Simulation summary

r2SCAN meta-GGA run on Ga0.633Ru0.367P (F-43m), random alloy finished: formation energy = -0.33 eV/atom
r2SCAN meta-GGA run on V0.75Cr0.25 (Im-3m), configurationally random alloy finished: formation energy = 0.03 eV/atom
r2SCAN meta-GGA run on TeO1.5S0.5 (P4_12_12), configurationally random alloy (remark: The cell didn't keep the structure that is given, since its atoms moved up to 1.8 Å from their sites, so its values are those of a distorted form) finished: formation energy = -0.69 eV/atom
r2SCAN meta-GGA run on CeB2C2 (P4/mbm) finished: formation energy = -0.52 eV/atom
r2SCAN meta-GGA run on Sc3Se2S (Immm) finished: formation energy = -1.91 eV/atom
r2SCAN+rVV10 run on BiSbS3 (Pnma) finished: formation energy = -0.38 eV/atom
r2SCAN meta-GGA run on Zn5Se4S (R3m) finished: formation energy = -0.87 eV/atom
r2SCAN meta-GGA run on Al3.5B0.5C3 (R-3m), configurationally random alloy finished: formation energy = -0.11 eV/atom
r2SCAN meta-GGA run on Ti2.5Sc2.5Si3 (P6_3/mcm), configurationally random alloy finished: formation energy = -0.74 eV/atom
r2SCAN meta-GGA run on Sc6Se2S3 (C2/m) finished: formation energy = -1.80 eV/atom
r2SCAN meta-GGA run on Li4InAsO6 (C2) finished: formation energy = -1.95 eV/atom
r2SCAN+rVV10 run on AlPdBa (P4/nmm) finished: formation energy = -0.59 eV/atom